{"formula": "α-PbO2-type tin dioxide", "sg": "Pbcn, no. 60", "case": "(001) face, 10.5 Å film", "xc": "DFT (PBE)", "remark": "doubtful: it includes the strain energy of another functional's geometry", "surface energy γ [J/m²]": 1.33}
{"formula": "Co2Cu2Al", "sg": "Imm2, no. 44", "xc": "EAM (force field)", "remark": "doubtful: it relaxed to a cell whose proportions differ from the given one's by over 8%; without LO-TO splitting", "highest Γ-point phonon frequency [cm^-1]": 290}
{"formula": "Ga2C3N6", "sg": "R-3c, no. 167", "xc": "rev-vdW-DF2", "remark": "doubtful: it includes the strain energy of another functional's geometry", "formation energy from the elements [eV atom⁻¹]": -0.07}
{"formula": "Hf2CoAuSn2", "sg": "R3m, no. 160", "xc": "DFT-LDA", "me* [m0]": 1.05}